DFT results

diamond cubic Si (Fd-3m), interstitial Fe next to interstitial H, charge +2, spin 3/2, about Cs symmetry, nucleus: Si with 1 H at 1.59 Å, 3 Si at 2.34 to 2.41 Å and 1 Fe at 2.47 Å, 2.47 Å from the atom with the most spin; HSE06 (remark: rough, as it's sensitive to the k-mesh; the isotropic part lacks core polarization); smallest-magnitude principal value of the ²⁹Si hyperfine tensor: -1.87 MHz; ²⁹Si hyperfine parameter A_2 (principal values ordered by magnitude): -4.23 MHz; largest-magnitude principal value of the ²⁹Si hyperfine tensor: -12.3 MHz
alpha-quartz SiO₂, Cuᵢ-C_Si pair, charge 0, spin 1/2, about C2 symmetry, nucleus: Si with 4 O at 1.59 to 1.67 Å, 3.76 Å from the atom with the most spin, mean of 2 alike; HSE06 (remark: the isotropic part lacks core polarization); smallest-magnitude principal value of the ²⁹Si hyperfine tensor: 0.25 MHz; ²⁹Si hyperfine parameter A_2 (principal values ordered by magnitude): 1.00 MHz; largest-magnitude principal value of the ²⁹Si hyperfine tensor: 1.24 MHz